Task: estimate the hybrid DFT (HSE06) result for the (010) surface of LaGaSe2 [Pmc21] (11.6 Å film).
Answer: mean distance to the nearest neighbour 2.646 Å, distance between the film's outermost nuclei 10.73 Å and shortest distance between two atoms 2.462 Å

Task: estimate the TPSS result for a substitutional Re impurity at the Ta site in wolframite-type InTaO₄ (1 out of 4).
Answer: net spin moment of the cell 2 μB and largest spin moment on one atom 1.486 μB

Q: What does r2SCAN+rVV10 give for a freestanding sheet of rhombohedral CaGe₂As₂ [R-3m, No. 166] (thickness of 2 layers)?
A: The cleavage energy is 0.81 J/m².

Task: estimate the DFT (r2SCAN) result for a (10-10) film of LuAgSn (about 8 Å thick).
Answer: work function 4.60 eV

Q: What does DFT (r2SCAN) give for In substituting for Zn in Mn3Pd4Zn [I4/mmm] (1 in 4)?
A: The density of states within about 0.4 eV of the Fermi level is 0.309 states/eV per atom, the spin polarisation near the Fermi level is 3.43 %, the net spin moment of the cell is 0.271 μB and the largest spin moment on one atom is 4.256 μB.

Q: What does MACE-MPA-0 (machine-learned potential) give for rhombohedral W₂Co₃Ni₃ [R32, No. 155]?
A: The lowest optical phonon at the zone centre (negative if imaginary) is 70.84 cm⁻¹.

Q: What does vdW-DF3-opt1 give for the (11-20) surface of rhombohedral Zr₂B [R3m, No. 160] (9.5 Å thick layer) (remark: doubtful: the cells may differ in a second way, such as a distortion that only some of them made, so their differences needn't come from the stated change)?
A: The density of states within about 0.2 eV of the Fermi level is 1.000 states/eV per atom.

Task: estimate the DFT-PBEsol result for the (110) surface of BaGeP2 [I-42d] (15.2 Å film).
Answer: computed smallest direct gap 1.117 eV